First-principles data

Q: What does r²SCAN give for TaMoN2 (P3m1) (+1% uniaxial strain along [0001])?
A: The a is 2.882 Å, the c-axis lattice parameter is 11.65 Å, the mass per unit volume is 12.09 g/cc, the ⟨dNN⟩ is 2.190 Å, the minimum distance from Mo to its nearest neighbors is 2.145 Å and the largest Mo–ligand distance in the first coordination shell is 2.250 Å.

Task: estimate the GGA-PBEsol result for CoNiSi4 (P4/mmm) (-3% biaxial strain in the (001) plane).
Answer: a 3.662 Å, c-axis lattice parameter 5.532 Å, mass per unit volume 5.147 g/cc, ⟨dNN⟩ 2.284 Å, minimum distance from Ni to its nearest neighbors 2.311 Å and largest Ni–ligand distance in the first coordination shell 2.311 Å

Task: estimate the GGA-PBE result for monoclinic Al2 Ga1 N4 Sc1 (#6) (+0.8% biaxial strain parallel to (001)).
Answer: a 5.242 Å, b 3.270 Å, c-axis lattice parameter 5.599 Å, mass per unit volume 3.888 g/cc, ⟨dNN⟩ 1.936 Å and minimum distance from Sc to its nearest neighbors 2.036 Å

Task: estimate the PBE+U result for RbCoCrF6 (C2/m).
Answer: a 12.89 Å, b 7.329 Å, c-axis lattice parameter 7.424 Å and conventional unit cell angle β 125.0 °